formula  symmetry  case  theory  isotropic ¹⁷O hyperfine constant A_iso [MHz]  ¹⁷O axial hyperfine parameter b with A∥ = a + 2b [MHz]  ¹⁷O NQCC [MHz]  spin-up minus spin-down electron count in the atom's Voronoi cell [electrons]
alpha-quartz silicon(IV) oxide  P3₂21  (Al_Si + Fᵢ) complex, charge -1, spin 1/2, about C1 symmetry, nucleus: O with 1 Si at 1.70 Å and 1 Al at 1.83 Å, with the most spin  DD-PBE0 on HSE06 geometries  -55.5  -126  -12.3  0.787